According to DFT-PBEsol, 3C-silicon carbide (+0.5% biaxial strain in the (001) plane) has a min. optical phonon freq. at Γ (imag. as negative) of 779.8 cm⁻¹.
At the DFT-r2SCAN level, AlCu (space group Pmmn) (+3.6% biaxial strain in the (010) plane) shows a min. optical phonon freq. at Γ (imag. as negative) of 137.5 cm⁻¹.